Calculated properties

A sheet of Mg2VI6 (C2/m) (1 layer) was studied in rVV10, where its CBM effective mass equals 1.51 m0. orthorhombic Ni6GaAl5 (Cmmm) was studied in PBEsol, where its DOS within ~0.4 eV of EF equals 0.453 states/eV per atom. A neutral tungsten antisite on the rhodium site (WRh) (site 2 of 2) in orthorhombic ordered W0.5Mo0.5Rh (Pmm2) (relative to the pure elements, supercell of 32 atoms) was studied in HSE06 (remark: doubtful: it includes the strain energy of another functional's geometry), where its formation energy E_f equals 1.88 eV. Within r²SCAN, monoclinic La2NiCuGe4 (C2) is found to have a DOS within ~0.4 eV of EF of 0.334 states/eV per atom. YPt2Al (R-3m) was studied in PBEsol, where its average volume per atom equals 18.6 Å³/atom. Within r²SCAN, the (110) facet of tetragonal Pb3SnS2Se2 (P4/mmm) (14.9 Å thin film) is found to have an ionization potential of 4.07 eV. A neutral rhodium monovacancy (VRh) (11-fold site) in hexagonal SrRh6As4 (P-6m2) (33-site supercell) was studied in HSE12s, where its DOS within ~0.4 eV of EF equals 0.354 states/eV per atom. Within HSE06, the (010) surface of MgZn3SeTe3 (Cm) (8.5 Å film) is found to have a calculated minimum direct band gap of 2.880 eV. monoclinic Mg3Au2Zn4 (C2/m) was studied in PBEsol, where its average volume per atom equals 17.4 Å³/atom. The (100) facet of perovskite SrHfS3 (7.0 Å thin film) was studied in HSE06, where its calculated minimum direct band gap equals 2.999 eV. D03 WTa3 (Fm-3m) was studied in r²SCAN (remark: doubtful: two programs disagree under PBEsol), where its 589 nm refractive index equals 2.898, its extinction coefficient k at 589 nm equals 2.467, its 193 nm refractive index equals 1.576 and its extinction coefficient k at 193 nm equals 3.689. The (110) facet of cubic TiMo3 (Fm-3m) (11.0 Å thin film) was studied in LDA (remark: doubtful), where its DOS within ~0.2 eV of EF equals 0.891 states/eV per atom. Within r²SCAN, hexagonal Co3Al (P-6m2) is found to have a magnetic moment of 1.20 μB/atom. tetragonal Hf4AlP (I422) was studied in r²SCAN, where its DOS within ~0.4 eV of EF equals 0.415 states/eV per atom. Within HSE06, the (100) facet of tetragonal HfIr8 (I4/mmm) (8.2 Å thin film) (remark: doubtful: it includes the strain energy of another functional's geometry) is found to have an E_surf of 3.22 J m⁻². monoclinic Ta4Mo3 (C2/m) was studied in SevenNet-l3i5 (machine-learned potential), where its bulk modulus B0 equals 218 GPa. The (001) facet of LiScSi2O6 clinopyroxene (C2/c) (5.0 Å thin film) was studied in r²SCAN, where its EA equals 2.79 eV. Within BEEF-vdW, Cd3Zn4S3Te4 (R3m) is found to have a calculated ε(lowest unoccupied) − ε(highest occupied) of 0.022 eV. Within HSE06, the (010) surface of PtNiCu2Al6 (Cm) (8.3 Å film) (remark: doubtful: it includes the strain energy of another functional's geometry) is found to have an E_surf of 1.42 J m⁻². Cobalt at the platinum position (CoPt) in tetragonal MgPtIn4 (I4/mcm) (on 1 of 4 sublattice sites) was studied in r²SCAN (remark: doubtful), where its ΔE_sub equals 2.34 eV. hexagonal close-packed Ru was studied in PBEsol+DMFT, where its largest paramagnetic-state d-shell local moment at long times equals 0.095 Bohr magnetons, its largest instantaneous d-shell moment m_inst equals 1.585 Bohr magnetons and its quasiparticle mass enhancement equals 1.186. A neutral iron antisite on the vanadium site (Fe_V) in rhombohedral V3FeGaSe8 (R3m) (26-site supercell) was studied in r²SCAN (remark: doubtful: the cells may differ in a second way, such as a distortion that only some of them made, so their differences needn't come from the stated change), where its DOS within ~0.4 eV of EF equals 0.403 states/eV per atom, its spin polarization near EF equals 48.17 %, its total magnetization of the cell equals 17 Bohr magnetons and its maximum site-projected spin moment equals 3.200 Bohr magnetons. Within r²SCAN, a slab cut parallel to the (10-10) plane of MgNi2In (≈11-Å-thick layer, indices in the ordered crystal's lattice basis) is found to have a DOS within ~0.2 eV of EF of 0.678 states/eV per atom. Within PBEsol, tetragonal Cd4SnSe5 (I4/mmm) is found to have a DOS within ~0.2 eV of EF of 0.173 states/eV per atom, a shear modulus (VRH average) of 29.39 GPa, a Hill-averaged Young's modulus of 76.96 GPa, an elastic stiffness coefficient c11 of 101.8 GPa, an elastic stiffness coefficient c12 of 59.15 GPa and an elastic stiffness coefficient c13 of 38.77 GPa.